Computed values

Q: What does rev-vdW-DF2//r2SCAN+rVV10 give for the reaction Mo(MeCp)(CO)2(NO) → O* + C8H7MoNO2* (Mo(MeCp)(CO)2(NO) = dicarbonyl(methylcyclopentadienyl)(nitrosyl)molybdenum) at a full inhibitor layer of aniline (bound by aniline → C6H6N* + ½ H2; 4.5 per nm²) on bare TiN(100) surface (A = 1.78 nm² per cell) (remark: not checked against measurements; from a constrained structure, not a true saddle; its electronic state is in doubt)?
A: The activation energy from the adsorbed state is 4.00 eV.

Task: estimate the transition-state theory on optB88-vdW//r2SCAN+rVV10 result for the reaction [C8H17S]* + RuO4 → [C8H17S]ORuO3* at a full inhibitor layer of 1-octanethiol (bound by OctSH → C8H17S* + ½ H2; 6.1 per nm²) on bare copper(111) (1.48 nm² supercell, gas pressure 10 Pa) (remark: not checked against measurements; from a constrained structure, not a true saddle; the top may be a constrained point on the way into the layer; with estimated vibrations).
Answer: log10(k/s⁻¹) from the adsorbed state at 250 °C -11.5